Computed values

Q: What does HSE06 give for perovskite potassium magnesium hydride?
A: The computed E$_{g}$ is 3.61 eV.

Q: What does r2SCAN give for MnTe (manganese(II) telluride) in Cm, monoclinic?
A: The computed E$_{g}$ is 1.07 eV.
Measurements on MnTe (P63/mmc) find a band gap of 1.3 eV (approximate).